compound	space group	system	functional	share of the heat-carrying phonons' scattering that is by four-phonon collisions at 300 K by the Boltzmann equation in r2SCAN [%]	free path beyond which half of the heat is carried at 300 K by the Boltzmann equation in r2SCAN [nm]
Si2Te	Cmcm	temperature: 300, grain: 1	r2SCAN+rVV10	10.5	36.1